formula, space group, theory, remark, formation energy [eV per atom]
Rh₄Al, I4/m, GGA-PBEsol, -, -0.4
Pb6Te3Se2S, Pmm2, DFT-LDA, -, -0.4
NbVO5, P-1, HSE, -, -2.6
V2Pt, Fmmm, GGA-PBEsol, doubtful: it relaxed to a cell whose proportions differ from the given one's by over 8%, -0.4
ScBiTe₃, R3m, r²SCAN, doubtful: it includes the strain energy of another functional's geometry, -0.8
TaNbC₂, R3m, GGA-PBEsol, -, -0.6
ZrTaC₂, Pmmn, mBEEF, -, -0.8
Ca₂Pd₃Sb, P6₃/mmc, GGA-PBEsol, -, -0.8
CaLa2Ag6, P6/mmm, OFR2, doubtful: it includes the strain energy of another functional's geometry, -0.3
NbSn₂Se₆, C2/m, rVV10, -, -0.4
ScPd4As2, P42/mnm, GGA-PBEsol, -, -0.6
ZrAuGa, P6₃mc, r²SCAN, -, -0.7
Co₈InGaAl₆, Fmmm, r²SCAN, -, -0.4
Ti₃NiAg₂Al₁₅, Cm, HSE, -, -0.1
Ti₄Ru₆Bi₂SbAs, Cm, r2SCAN+rVV10, doubtful: it includes the strain energy of another functional's geometry, -0.4
kermesite (Sb₂OS₂), -, HSE06+D3(BJ), doubtful: it includes the strain energy of another functional's geometry, -0.7